Computed values

TiSn2S3Se3 [P3m1] / PET-OMat-S+D3(BJ) (machine-learned potential) / bulk modulus B 40 GPa